Computed values

| Compound | Space group | Case | Method | Mean binding energy of the Li [eV] | Mean voltage for removing all the Li [V] | Swelling with the Li, against the emptied crystal [%] | Energy above rivals with all the Li removed [meV per atom] | Specific energy as a cathode for Li [Wh/kg] |
|---|---|---|---|---|---|---|---|---|
| VMnLi2O4F | Pnma | element: Li | r2SCAN+U | 4.25 | 4.25 | 9.2 | 181 | 1123 |
| Li10MnFe6AsO32P7 | P1 | element: Li | r2SCAN+U | 3.93 | 3.93 | 9.6 | 84 | 833 |